Q: What does r²SCAN ΔSCF on r²SCAN+rVV10 geometries give for a surface Cu atom (bonded to 7 Cu, and to Cl and Mo of the adsorbate; level with the adsorbate-free surface's top heavy atom) beside the adsorbed product of the step MoO2Cl2 → MoO2Cl* + Cl* on bare (110)-oriented copper surface (adsorbate coverage of 0.93 per nm²) (remark: its lab check passed, but had no case like this; not fully relaxed in its magnetic state; the product may have lower forms)?
A: The BE(Cu 2p3/2) relative to the Fermi edge with single-line experimental calibration is 932.74 eV, the copper 2p3/2 core-electron binding energy shift (ΔCEBE) from the same level in the substrate is -0.06 eV, the initial-state Cu 2p3/2 chemical shift referenced to the substrate signal is -0.09 eV and the core-hole screening contribution to the Cu 2p3/2 BE shift relative to the substrate signal is 0.03 eV.